[r2SCAN + T-matrix and Boltzmann transport] cubic AsB (F-43m), Cu in an interstitial position (Cu_i), defect charge +1, carrier-phonon scattering not included (remark: this method missed its lab check on dopants that give free carriers): threshold defect concentration (lowering the lattice thermal conductivity at 300 K by 10%) = 6.2e+17 cm⁻³, threshold defect concentration (lowering the lattice thermal conductivity at 300 K by 50%) = 6.6e+18 cm⁻³
[r2SCAN+rVV10] Si(100)-(2×1)-H with singly H-terminated dimer atoms, reaction Si-H* + Hf(MeCp)2Me(OMe) → Si-Hf(MeCp)2(OMe)* + CH4 (ligand exchange on a hydrogen-ended surface), surface cell area 1.18 nm²: zero-point correction to the activation barrier (from the adsorbed state) = -0.06 eV, zero-point correction to the transition-state energy (relative to the separated reactants) = -0.05 eV, zero-point correction to the adsorption energy before reaction = 0.01 eV, zero-point correction to the reaction energy (from the separated reactants to the separated products) = 0.05 eV
[PBEsol on r2SCAN+rVV10 geometries] unsupported (111) nanosheet comprising 5 cationic layers of orthorhombic Pca21-HfO2, polar c axis, OH⁻ groups added to the positive face and H⁺ ions to the negative face, 2 of each per 45 Å² surface cell (remark: not checked against measurements): energy of the crystal that it was cut from relative to the bulk monoclinic (P21/c) phase = 60.0 meV per cation
[B3LYP-D4/C-PCM] aqueous cleavage of the Al-O bond of Al(OH)2(H2O)-OSi(OH)3 (a cluster model of a silicate of Al) by water (helped by NH3), explicit solvation by 3 extra waters, 1 molar etchant, hydrolytic mechanism (remark: this method missed its lab check; the metal has fewer neighbors than in many solids, so may react far more easily than its film; the metal may hold too few waters; ωB97M-V's barriers on metals are below measured ones; forms with a further bridge, which can be much lower, were left out): Gibbs energy rise at 25 °C (between the two points that set ωB97M-V's barrier) = 87.6 kJ/mol
[LDA on r2SCAN geometries] AlCV2 (P6_3/mmc), slip by 1/3[11-20] on the (0001) plane, cut between adjacent atomic planes with a spacing of 2.16 Å (remark: not checked against measurements): unstable stacking fault energy (relaxed only along the normal) = 1813 mJ/m²
[r2SCAN] Si-doped Σ3 (112)[1-10] symmetric tilt grain boundary of fcc Al, A = 0.78 nm² per solute (remark: only its sign was checked against measurements): Rice-Wang change in the work of separation per solute atom (negative if embrittling) (solute at its most stable site on either fracture surface) = -0.23 eV, change in the work of separation per area (solute at its most stable site on either fracture surface) = -0.05 J/m²
[scalar-relativistic Hartree-Fock] neutral Kr atom interacting with a neutral In atom in vacuum, b = 0 trajectory on the lowest electronic state found, as a function of relative translational energy (remark: not checked against measurements): distance of closest approach (at 1 eV) = 2.649 Å, distance of closest approach (at 3 eV) = 2.251 Å, distance of closest approach (at 10 eV) = 1.856 Å, distance of closest approach (at 30 eV) = 1.525 Å, distance of closest approach (at 100 eV) = 1.187 Å, distance of closest approach (at 300 eV) = 0.926 Å
[r2SCAN] melt-quenched amorphous InGaZnO4 (quench rate 270 K/ps), O atom (bonded to 2 In and 2 Zn; 4.00 Å from the defect) at an O vacancy holding one H (charge -1; as H on metal; the missing O was bonded to 2 In, 1 Ga and 1 Zn; nearest metals In at 1.9 Å, Ga at 1.9 Å, Zn at 2.0 Å, In at 2.7 Å and Ga at 3.6 Å) (remark: such values missed their lab check; a learned potential made the glass; it may ionize in a larger cell; metals trap two of the electrons, and in HSE06 such forms are almost never as stable as charge +1): quadrupole coupling C_Q of ¹⁷O = -3.48 MHz, field-gradient asymmetry η = 0.47